DFT results

bare TiN(100) versus amorphous Al2O3 with 7.2 OH per nm², initial uptake of bis(cyclopentadienyl)dihydridomolybdenum after the inhibitor acetic acid (100 Pa; a layer with a one-molecule gap in each cell wherever it stays), precursor pressure of 10 Pa
functional: transition-state theory on optB88-vdW//r2SCAN+rVV10 (no better than guessing on published processes)
remark: r2SCAN+rVV10 missed its lab check on sticking probabilities; first steps on ideal surfaces, not a film's selectivity; one patch of a glass that a learned potential made; the limits are for a further step that takes 1 s or no time; the slab has a lower form; this approach missed its lab check on selectivity; uptake on Al2O3 is rough; uptake on TiN(100) is rough
lower bound on log₁₀(r_TiN(100)/r_Al2O3) at 150 °C: -14.5
lower bound on log₁₀(r_TiN(100)/r_Al2O3) at 250 °C: -14.2
lower bound on log₁₀(r_TiN(100)/r_Al2O3) at 350 °C: -14.0
log10 of the TiN(100)/Al2O3 uptake rate ratio, upper limit, at 150 °C: 27.8
log10 of the TiN(100)/Al2O3 uptake rate ratio, upper limit, at 250 °C: -0.5
log10 of the TiN(100)/Al2O3 uptake rate ratio, upper limit, at 350 °C: 1.7

amorphous In-Ga-Zn-O (In:Ga:Zn = 2:3:1), O atom (bonded to 1 In and 2 Ga; 3.03 Å from the defect) at interstitial H (charge +1; as a hydroxyl; nearest metals Ga at 2.4 Å, In at 2.4 Å, Zn at 2.5 Å, Ga at 2.6 Å and Ga at 2.9 Å)
functional: HSE06 on r2SCAN geometries
remark: such values missed their lab check; a learned potential made the glass
¹⁷O NMR quadrupolar coupling parameter C_Q: 5.95 MHz

first saddle point along the Ge–O bond-breaking path for Ge(OH)2F-OGe(OH)3 (GeO2 cluster model) + H2O in the aqueous phase, 3 further explicit waters, in pure water, associative path; at this point: Ge-O forms
functional: B3LYP-D4/C-PCM
germanium–oxygen separation along the bond to the leaving group: 1.760 angstrom
absolute value of the imaginary frequency: 86 cm^-1
length of the forming Ge–O bond: 2.799 angstrom
forming bond–leaving group bond angle: 82 deg

alpha-quartz silicon dioxide in P3221, no. 154, C_i, charge +1, spin 1/2, about C1 symmetry, nucleus: C with 1 O at 1.17 Å and 2 Si at 1.97 to 2.00 Å, part of the defect, 1.17 Å from the atom with the most spin
functional: r2SCAN on HSE06 geometries
remark: a lower, rearranged state exists
integrated spin magnetization in the atom's Voronoi volume: 0.215 electrons

amorphous Si3N4, surface groups: 4.3 NH2/nm² + 4.3 NH/nm², reaction N-H* + MoO2Cl2 → N-MoO2Cl* + HCl at a full inhibitor layer of dichlorodimethylsilane (bound by SiMe2Cl2 + H* → SiC2H6Cl* + HCl; 2.6 per nm²), less one molecule per cell,, 1.16 nm² surface unit cell
functional: HSE06-D3(BJ)//r2SCAN+rVV10
remark: not checked against measurements; its edge-sharing tetrahedra may be unusually reactive; one patch of a glass that a learned potential made; the slab has a lower form
ΔE_r for non-interacting reactants going to non-interacting products: 0.00 eV

gas-phase dissociation InCl2(OtBu) → InCl2 + OtBu
functional: r2SCAN-D4//ωB97X-D3(BJ)
remark: not checked against measurements
0 K bond dissociation energy: 2.83 eV

isolated neutral P–Sb atom pair, head-on impact, CM-frame energies, lowest electronic state obtained
functional: scalar-relativistic MP2
remark: not checked against measurements; less sure, as one determinant describes the pair poorly; the basis may hold a barely bound electron too tightly
closest-approach distance at 3000 eV: 0.3812 angstrom

Mg-doped polar orthorhombic HfO2 (Pca2₁) with Mg on 3.12% of cation sites and charge-compensating vacancies on 1.56% of O sites, Hf31MgO63 SQS (one configuration), (111) film strained biaxially by +3%, collective polarization reversal, anions crossing the cation planes, Pbcm-mediated
functional: PBEsol
remark: the same calculation in r2SCAN+rVV10 missed its lab check; real films switch at far lower fields
ideal coercive field from the steepest point of the switching energy profile, forward: 19.3 MV/cm
E_c (intrinsic, max. path slope, backward): 18.4 MV/cm

formation of [BF3(OH)]⁻ and H2O from [BF2(OH)2]⁻ and HF in aqueous media
functional: ωB97M-V/SMD//B3LYP-D4 with no outer waters
remark: not checked against measurements, and ωB97M-V/SMD's mean absolute error on binding constants is 8.1 log units
log_10 K (25 °C): 8.7
standard Gibbs free energy of reaction at 25 °C: -49.5 kJ mol⁻¹

copper in Fm-3m, no. 225, Ge_Cu
functional: PBEsol + defect scattering theory
specific residual resistivity (dilute limit): 3.13 μΩ cm per at.%

acac-release step SiHOC(CH3)(CHC(CH3)(O))* ⟶ acac* + SiH* at the Ru(10-15) surface, acac: acetylacetonate
functional: rev-vdW-DF2
remark: the saddle has no imaginary mode on a rigid slab; a lower path, on which other bonds change too, may exist; the barrier may be far too high, as the path may not begin at the reactant's lowest pose; the saddle is mainly another motion than the bond's breaking
O–Si distance in the transition state, breaking bond: 1.96 angstrom
net atomic Bader charges summed over the adsorbate in the transition state: -0.35 e
zero-point energy correction to the forward activation energy: 0.04 eV

a free-standing (001) film of 10 cation layers cut from rutile (P42/mnm) GeO2, bare
functional: r2SCAN+rVV10
remark: not checked against measurements
d_1,2 (cation layers numbered from the surface, mean of both surfaces): 1.051 angstrom
d_2,3 (cation layers numbered from the surface, mean of both surfaces): 1.692 angstrom
d_3,4 (cation layers numbered from the surface, mean of both surfaces): 1.306 angstrom
d_4,5 (cation layers numbered from the surface, mean of both surfaces): 1.529 angstrom
d_5,6 (cation layers numbered from the surface, mean of both surfaces): 1.361 angstrom

Te at the Σ9 (221)[1-10] symmetric tilt grain boundary in fcc Ag, substituting for Ag 2.5 Å from the boundary plane, one solute atom per 0.76 nm²
functional: r2SCAN
remark: this method missed its lab check
energy change on moving the solute from a substitutional site in bulk Ag to the segregation site: -0.24 eV

F⁻-induced Si–O bond scission in Si(CH3)3–OSiH3 (low-k SiCOH cluster model) in aqueous solution, extra explicit waters: 3, etchant: 1 M, mechanism: associative
functional: r2SCAN-D4/SMD//B3LYP-D4
remark: this method missed its lab check
Gibbs free energy of the reactant complex relative to the separated reactants at 25 °C: 32.8 kJ mol⁻¹
ΔG‡(TS1) vs. separated reactants (Si–F formation, 25 °C): 87.7 kJ mol⁻¹
relative Gibbs energy of the intermediate adduct (25 °C, separated reactants taken as zero): 77.3 kJ mol⁻¹
Gibbs free energy of TS2 (Si–O bond cleavage) relative to the separated reactants at 25 °C: 82.1 kJ mol⁻¹
Gibbs free energy of the product complex relative to the separated reactants at 25 °C: 47.5 kJ mol⁻¹

gaseous Ni(OMe)2⁻, doublet, anion of: dimethoxonickel
functional: ωB97X-D3(BJ)
Hirshfeld charge on Ni: -0.01 e
net charge of each methoxo ligand from Hirshfeld analysis: -0.49 e
spin population (Hirshfeld) of the nickel atom: 0.92
ρ_spin(Hirshfeld) per OMe ligand: 0.04

monoclinic hafnium dioxide, C_O, O site (3 × Hf, 2.04–2.14 Å), q = +4
functional: r2SCAN
Bader charge of one O atom 3.7 Å from the defect center: -1.30 e
Bader charge of one O atom 3.8 Å from the defect center: -1.35 e
Bader charge of one O atom 4.4 Å from the defect center: -1.31 e
Bader charge of one O atom 4.5 Å from the defect center: -1.32 e

amorphous InGaZnO4, In atom (bonded to 6 O; 3.94 Å from the defect) at an O vacancy holding one H (charge +1; as H on metal; the missing O was bonded to 1 In and 3 Zn; nearest metals Zn at 1.9 Å, Zn at 2.0 Å, In at 2.0 Å, Zn at 2.8 Å and Zn at 3.3 Å)
functional: r2SCAN
remark: such values missed their lab check, which had only other elements; a learned potential made the glass; includes a lasting rearrangement of the glass
quadrupole coupling constant C_Q of ¹¹⁵In: -102 MHz
EFG asymmetry parameter η: 0.86

isolated Nb atom on defective free-standing ML 1H-TaS2 (one V_S, upper S sublayer), at the global energy minimum
functional: rev-vdW-DF2
h above the central plane of the sheet: 1.51 angstrom
Bader charge of Nb: 0.97 e
local magnetic moment on the Nb atom from Hirshfeld partitioning: 0.00 μB
total magnetization: 0 μB
minimum Nb–S distance: 2.44 angstrom
minimum Nb–Ta distance: 2.70 angstrom

wurtzite AlN with Y on 8.33% of the cation sites, (0001) film at +2% biaxial strain, one quasi-random Al44Y4N48 cell
functional: r2SCAN
remark: the same calculation in r2SCAN+rVV10 missed its lab check
k_t²: 13.4 %

non-crystalline In-Zn oxide of metal composition In:Zn = 1:3, O atom (bonded to 2 In and 1 Zn; to 2 In and 2 Zn without the defect; 2.30 Å from the defect) at an O vacancy holding two H (charge +2; as one H on metal and a hydroxyl; the missing O was bonded to 3 In and 1 Zn; nearest metals Zn at 2.1 Å, In at 2.1 Å, In at 2.2 Å, In at 2.7 Å and Zn at 2.8 Å)
functional: HSE06 on r2SCAN geometries
remark: such values missed their lab check; a learned potential made the glass; the sign means little, as η is near 1
¹⁷O NMR quadrupolar coupling parameter C_Q: 2.90 MHz

an isolated pair of neutral Li and Si atoms, lowest electronic state found, relative to the separate atoms
functional: scalar-relativistic r2SCAN
remark: not checked against measurements
pair interaction energy at an interatomic distance of 2 Å: -1.523 eV

gas-phase ion-pair formation e⁻ + Si(OH)(OEt)3 → Si(OH)(OEt)2⁺ + OEt⁻ + e⁻
functional: PBE0-D3(BJ)//ωB97X-D3(BJ)
remark: not checked against measurements
minimum energy thermochemically required for the reaction at 0 K: 9.67 eV

copper dialuminide in I4/mcm, no. 140, migration of the B interstitial, direction of minimum diffusivity, lying in the (001) plane
functional: r2SCAN + harmonic transition-state theory
remark: not checked against measurements
log10 of the diffusion coefficient in m²/s at 100 °C: -30.1
log10 of the diffusion coefficient in m²/s at 400 °C: -19.5
log10 of the diffusion coefficient in m²/s at 800 °C: -14.6
diffusion E_a (local Arrhenius slope, 400 °C): 1.76 eV
base-10 logarithm of the Arrhenius prefactor for diffusion in m²/s at 400 °C: -6.4

Al7Au3Lu in R-3c, no. 167, cell and coordinates from the r²SCAN meta-GGA
functional: r2SCAN + Boltzmann transport with a constant relaxation time
remark: this method missed its lab check on Hall coefficients for a constant mean free path; so anisotropic that a polycrystal's value can lie far from the mean
low-field Hall coefficient R_0 for H ∥ a at T = 295 K: 8.30 ×10⁻¹⁰ m³/C
low-field ordinary Hall coefficient R_H at 295 K for B ∥ c: 0.930 ×10⁻¹⁰ m³/C
low-field ordinary Hall constant at 295 K, averaged over field directions (positive if hole-like): 5.85 ×10⁻¹⁰ m³/C

the reaction AlHCl2* → AlHCl* + Cl* on Al/Ir-terminated IrAl(110)
functional: harmonic transition-state theory on RPBE//rev-vdW-DF2
remark: a bond is so stretched that an adsorbate may be little more than its pieces
log10 k_fwd (s⁻¹) at 200 °C: 8.2
log10 k_fwd (s⁻¹) at 300 °C: 8.9
log10 k_fwd (s⁻¹) at 400 °C: 9.5
log10 k_b (s⁻¹ per site, unit coverages) at 300 °C: 11.3

Si(100)-(2×1), with one H on each dimer atom, band of the N-C stretch of CH3 bonded to N (mixed with the C-C stretch of CH3 bonded to C; 2 modes per cell) at the reacting site after the step Si-H* + Hf(NEtMe)4 → Si-Hf(NEtMe)3* + HNEtMe, 1.2 nm² cell
functional: r2SCAN+rVV10
remark: not checked against measurements; this method's intensities are noisy on Si and Ge, and weak ones by twofold or more; the product may have lower forms
IR band intensity per simulation cell (electric field along the surface normal): 7.5 km/mol

isolated neutral Ni–Mo atom pair, lowest electronic state found, relative to the separated-atom limit
functional: scalar-relativistic MP2
remark: not checked against measurements
pair interaction energy at an interatomic distance of 0.3 Å: 7609.4 eV
pair interaction energy at an interatomic distance of 0.35 Å: 5103.1 eV
pair interaction energy at an interatomic distance of 0.4 Å: 3549.8 eV
pair interaction energy at an interatomic distance of 0.45 Å: 2526.6 eV
pair interaction energy at an interatomic distance of 0.5 Å: 1849.2 eV
pair interaction energy at an interatomic distance of 0.6 Å: 1013.1 eV

GaN(10-10), with one NH2 on each top Ga and one H on each top N, reaction N-H* + GaMe3 → N-GaMe2* + CH4 (first ligand exchange), 0.99 nm² cell
functional: HSE06-D3(BJ)//r2SCAN+rVV10
remark: r2SCAN+rVV10 missed its lab check on barriers; a higher saddle may lie on the way
activation barrier relative to the adsorbed state: 1.49 eV
apparent activation energy (TS relative to the separated reactants): 0.28 eV
reverse barrier from the adsorbed products: 1.89 eV
overall energy barrier including desorption (largest rise from any state to a later one): 1.49 eV

molybdenum in Im-3m, no. 229, jump of one solute Si atom into a neighboring Mo vacancy, d = 2.73 Å, Δ(x, y, z) = (0.5, 0.5, 0.5) in fractional coordinates
functional: RPBE + a wind-force scattering model
remark: the same calculation in r2SCAN missed its lab check; its sign is often wrong in transition metals
electron-wind parameter K = ρZ_wind for I ∥ jump vector, counted negative when the wind drives the atom along the electron flow: 72 μΩ·cm

Ir(111)-(2×2)-O (θ = 1/4, fcc sites), Si atom (bonded to N and 3 C) of intact adsorbed SiMe3(NMe2), at a coverage of 0.98/nm²
functional: r2SCAN on r2SCAN+rVV10 geometries
remark: at best metastable, as a reacted form is lower; the hole is probably overscreened in this small cell
Si Bader charge (core-hole state, incl. hole charge): 2.16 e
Bader electron gain ΔN of the adsorbate in response to core ionization (overestimates the transferred charge): 0.42

H adsorbed on clean TiN(100), coverage 11.2 nm⁻², reaction 1/2 H2(g) → H(surface), surface unit cell of 0.71 nm²
functional: rev-vdW-DF2//r2SCAN+rVV10
remark: not checked against measurements; a rebuilt layer, which a real surface needn't reach
avg. reaction energy, zero to current coverage: 0.08 eV
mean reaction energy between 8.4 nm⁻² and this coverage: 0.14 eV

gaseous In(NMe2)2, name: bis(dimethylamido)indium
functional: ωB97X-D3(BJ)
zero-point energy E_ZP: 4.426 eV